crystal	space group	case	theory	remark	result
pristine C54-TiSi2(001)	-	reaction [C5H4N]* + HfCl4 → Cl* + [C5H4N]HfCl3* at a full inhibitor layer of pyridine (bound by pyridine → C5H4N* + H*; 3.8 per nm²), less one molecule per cell,, cell footprint 1.57 nm²	rev-vdW-DF2//r²SCAN+rVV10	not checked against measurements; the slab has a lower form	reaction energy (from the separated reactants to the adsorbed products) 0.00 eV
amorphous InGaZnO4 with a low mass density of 4.75 g cm⁻³	-	Ga atom (neighbours O at 1.84, 1.85, 1.86 and 1.95 Å; nearest metal Ga at 3.20 Å; 1.86 Å from the defect) at an O vacancy (charge +2; the missing O was bonded to 1 In and 2 Ga; nearest metals Ga at 1.9 Å, Ga at 2.0 Å, In at 2.4 Å, Ga at 3.3 Å and Ga at 3.5 Å)	LAK ΔSCF on r²SCAN geometries	not checked against measurements; a learned potential made the glass; without the cell's charged background, about 0.2 eV higher per unit of positive charge	core-level Ga 2p binding-energy shift (relative to its element's mean in the defect-free film) 0.51 eV
4H-SiC	P63mc	interstitial N, 4H polytype, charge 0, Cs symmetry, local vibrational mode: the 2nd highest of 4, mostly of atoms other than the defect's N	r2SCAN meta-GGA	-	isotope shift of the harmonic wavenumber (¹⁵N in place of ¹⁴N at the defect's N) -0.2 cm-1; isotope shift of the harmonic wavenumber (¹³C in place of ¹²C at a C 1.38 Å from the defect's N) -32.1 cm-1
the reaction Co(cyclo[C(CHCH3)CHCHCHCH])* → Co* + cyclo[C(CHCH3)CHCHCHCH]* on Si-terminated CoSi2(111)	-	-	rev-vdW-DF2	the program warned about an electronic state	Co-C distance in the transition state (breaking bond) 3.07 Å; magnitude of the transition state's imaginary frequency (rigid slab) 37 cm-1; net Bader charge on the adsorbate in the transition state -1.18 e; zero-point correction to the forward barrier -0.06 eV
HfO2/SiO2/Si(001) structure with nitridation of the SiO2 layer	-	O atom (bonded to 2 Si at 1.63 to 1.64 Å with an angle of 134°; 2.7 Å into the amorphous SiO2 from the SiO2/HfO2 interface nearest the channel's upper face) in a stack	r²SCAN ΔSCF on HSE06 geometries	atoms' shifts narrowly missed their lab check; one small model of the interface	core-level O 1s binding-energy shift (relative to the mean line inside the amorphous SiO2 on the channel's upper face) 0.27 eV
amorphous gallium zinc oxide with an atomic Ga:Zn ratio of 1:2	-	O atom (bonded to 1 Ga and 2 Zn; to 1 Ga and 3 Zn without the defect; 2.79 Å from the defect) at an O vacancy holding one H (charge -1; as H on metal; the missing O was bonded to 4 Zn; nearest metals Zn at 1.6 Å, Zn at 1.8 Å, Zn at 1.9 Å, Zn at 2.1 Å and Zn at 2.9 Å)	r2SCAN meta-GGA	not checked against measurements; a learned potential made the glass; it may ionize in a larger cell; metals trap two of the electrons, and in HSE06 such forms are almost never as stable as charge +1; without the cell's charged background, about 0.2 eV higher per unit of positive charge; with the core hole its sign may differ	initial-state O 1s binding-energy shift (relative to its element's mean in the defect-free film) -0.46 eV; initial-state O 1s binding-energy shift (relative to the same atom without the defect) -0.77 eV
amorphous In-Ga-Zn-O (In:Ga:Zn = 3:2:1)	-	In atom (neighbours O at 2.12, 2.14, 2.15 and 2.19 Å; nearest metal Zn at 3.10 Å; 2.06 Å from the defect) with the most spin in its sphere at an O vacancy (charge +1; the missing O was bonded to 3 In; nearest metals In at 2.1 Å, In at 2.2 Å, In at 2.3 Å, Ga at 3.0 Å and Ga at 3.4 Å)	HSE06 on r²SCAN geometries	a learned potential made the glass; it may ionize in a larger cell; this form is never the stable one in HSE06	net s spin on the atom (in its PAW sphere) 0.094 electrons; net p spin on the atom (in its PAW sphere) 0.060 electrons; net d spin on the atom (in its PAW sphere) 0.010 electrons
N2O adsorbed on α-cristobalite SiO2(101) with 4.9 Si-CH3 per nm²	-	coverage 0.61 per nm², reacted: CH3N2O (with CH3 from the surface, on Si)	r²SCAN+rVV10	not checked against measurements; other products may be lower	reactive adsorption energy from the gas (negative if exothermic) -0.54 eV
the reaction SiH3SiH2SiH2* → SiH3SiH2* + SiH2* on Si-terminated hexagonal MoSi2(10-11)	-	-	harmonic transition-state theory on optB88-vdW//rev-vdW-DF2	the same calculation in rev-vdW-DF2 missed its lab check on barriers; a bond is so stretched that an adsorbate may be little more than its pieces; the saddle has no imaginary mode on a rigid slab; a lower path, on which other bonds change too, may exist; the barrier may be far too high, as the path may not begin at the reactant's lowest pose	log10 of the forward rate constant in s⁻¹ (200 °C) 7.6; log10 of the forward rate constant in s⁻¹ (300 °C) 8.6; log10 of the forward rate constant in s⁻¹ (400 °C) 9.3; log10 of the backward rate constant in s⁻¹ (300 °C, per site at unit coverages) 5.3
Ti(OMe)4 adsorbed on TiN(111), with a full layer of NH in the places of the next N	-	molecular adsorption, coverage 1.08 nm⁻²	vdW-DF2	not checked against measurements; an idealized termination; counts from the monomer, though the vapour can be largely dimers	adsorption energy (negative if bound) -0.65 eV
isolated neutral Ga–Zr atom pair	-	lowest electronic state found, relative to the separated-atom limit	scalar-relativistic ωB97M-V	not checked against measurements	interaction energy (1.3 Å apart) 39.78 eV; interaction energy (1.4 Å apart) 26.28 eV; interaction energy (1.5 Å apart) 17.36 eV; interaction energy (1.6 Å apart) 11.20 eV; interaction energy (1.8 Å apart) 4.257 eV; interaction energy (2 Å apart) 1.149 eV
Pt	Fm-3m	Cl migration by the interstitial mechanism	r²SCAN+rVV10 + harmonic transition-state theory on rescaled r²SCAN geometries and vibrations	not checked against measurements; run without spin, though r2SCAN would give the crystal moments; the small cell strains the interstitial, raising its energy; the small cell strains the saddle, raising its energy; most of the impurity would be trapped at vacancies, so a measured diffusivity would be lower	log10 of the diffusivity in m²/s (100 °C) -19.9; log10 of the diffusivity in m²/s (400 °C) -13.9; log10 of the diffusivity in m²/s (800 °C) -11.0; activation energy of diffusion (Arrhenius slope at 400 °C) 1.01 eV; log10 of the diffusion prefactor D0 in m²/s (400 °C) -6.3